{"formula": "C17H9Cl2NO3Zn", "sg": "P-1", "xc": "r²SCAN+rVV10 shifted to the HSE06 gap", "refractive index at 589 nm (at 37° from a)": 1.67, "refractive index at 589 nm (at 46° from c)": 2.42, "refractive index at 589 nm (at 31° from b)": 2.92}